## MgSnI₄ [C2/m]
HSE06+D3 results
calculated energy band gap: 2.53 eV